Calculated properties

DFT (PBE) gives the (110) surface of zinc-blende GaN (space group F4̄3m, No. 216) (9.5 Å thin film) (remark: doubtful: it includes the strain energy of another functional's geometry) a surface energy of 1.82 J/m2.
DFT (PBE) gives the (11-20) surface of Ti2CN (space group R-3m) (4.5 Å film) a surface energy of 3.30 J/m2.
PET-OMat-S (machine-learned potential) gives the (111) surface of bcc Ta (13.3 Å thin film) a surface energy of 2.54 J/m2. When Ta (Im-3m) is measured, the mean surface energy is 2.5 J/m² (solid at melting point).
SevenNet-0 (machine-learned potential) predicts that the (111) surface of SrBi₃ (space group Pm3̄m, No. 221) (11.5 Å thin film) has a surface energy of 0.21 J/m2.
DFT (r2SCAN) gives the (010) surface of Na2PbO2 (space group P212121) (13.5 Å film) (remark: doubtful: it includes the strain energy of another functional's geometry) a surface energy of 0.79 J/m2.
revTPSS gives the (110) surface of In₂TeS (space group Pmn2₁, No. 31) (7.8 Å thin film) (remark: doubtful: it includes the strain energy of another functional's geometry) a surface energy of 0.16 J/m2.
DFT (r2SCAN) predicts that the (100) surface of WTaO4 (space group P-421m) (7.5 Å film) (remark: doubtful: it includes the strain energy of another functional's geometry) has a surface energy of 1.41 J/m2.
DFT (PBEsol) gives the (112̄0) surface of ScAlN₂ (space group P3m1, No. 156) (10.0 Å thin film) a surface energy of 1.54 J/m2.
MACE-MPA-0 (machine-learned potential) predicts that the (0001) surface of TiOF (space group R-3m) (5.8 Å film) has a surface energy of -0.24 J/m2.
DFT (PBE) predicts that the (001) surface of B20 PtAl (7.4 Å thin film) has a surface energy of 1.37 J/m2.
DFT (PBEsol) predicts that the (010) surface of Ge₅STe₄ (space group Cm, No. 8) (6.1 Å thin film) has a surface energy of 0.44 J/m2.
rev-vdW-DF2 predicts that the (100) surface of FeB-type HfSi (13.7 Å thin film) (remark: doubtful: it includes the strain energy of another functional's geometry) has a surface energy of 2.76 J/m2.
SevenNet-l3i5 (machine-learned potential) gives the (100) surface of ThOSe (space group P4/nmm) (4.0 Å film) a surface energy of 0.48 J/m2.
WC predicts that the (101̄0) surface of wurtzite InSb (8.1 Å thin film) (remark: doubtful: it includes the strain energy of another functional's geometry) has a surface energy of 0.34 J/m2.
MACE-MPA-0 (machine-learned potential) gives the (112̄0) surface of LiYNCl (space group R3m, No. 160) (7.0 Å thin film) a surface energy of 0.98 J/m2.
PET-OMat-S (machine-learned potential) predicts that the (112̄0) surface of TaW₂C₃ (space group P6̄m2, No. 187) (5.9 Å thin film) has a surface energy of 3.26 J/m2.